When Pb2GeI6 (No. 166) is calculated with rev-vdW-DF2, the calculated smallest valence-to-conduction band gap at the same k-point is 1.737 eV. We ran r2SCAN meta-GGA on the silver gold tin oxide AgAuSnO2 (No. 15) (on the lattice of AgAuPbO2) and found that its calculated smallest valence-to-conduction band gap at the same k-point is 1.631 eV. We ran r2SCAN meta-GGA on Au2CO3 (P21/m) and found that its calculated smallest valence-to-conduction band gap at the same k-point is 1.454 eV. When C32H16B2Co2O8 (P-1) (+3.6% uniaxial strain along [100], other dimensions held) is calculated with optB86b-vdW, the calculated smallest valence-to-conduction band gap at the same k-point is 1.612 eV.